GGA-PBE gives the (110) surface of CsCl-type SiRu (space group Pm-3m) (8.2 Å film) a density of states within about 0.2 eV of the Fermi energy of 0.431 states/eV per atom.
DFT-LDA gives AgF2 (space group P2_1/c, No. 14) a density of states within about 0.2 eV of the Fermi energy of 0.531 states/eV per atom.
GGA-PBEsol gives CuZnS4(001) surface (space group P2_1/c, No. 14) (11.9 Å film) a density of states within about 0.2 eV of the Fermi energy of 0.381 states/eV per atom.
GGA-PBEsol predicts that Ru2RhCo2(11-20) surface (space group R3m, No. 160) (6.5 Å film) has a density of states within about 0.2 eV of the Fermi energy of 1.417 states/eV per atom, a spin polarization near the Fermi level of -9.43 % and a maximum site-projected spin moment of 1.669 μ_B.
GGA-PBEsol predicts that CaBi2(001) surface (space group Cmcm, No. 63) (9.1 Å film) (remark: doubtful) has a density of states within about 0.2 eV of the Fermi energy of 0.468 states/eV per atom.
MS2 gives NaAlGe(100) surface (space group P4/nmm, No. 129) (10.5 Å film) a density of states within about 0.2 eV of the Fermi energy of 0.175 states/eV per atom.
GGA-PBE gives a (001) film of Co (about 12 Å thick) a density of states within about 0.2 eV of the Fermi energy of 1.154 states/eV per atom, a spin polarization near the Fermi level of -73.61 % and a maximum site-projected spin moment of 1.879 μ_B.
GGA-PBEsol predicts that the (110) surface of PtNiGeSi (space group P4mm) (7.0 Å film) (remark: doubtful) has a density of states within about 0.2 eV of the Fermi energy of 0.273 states/eV per atom.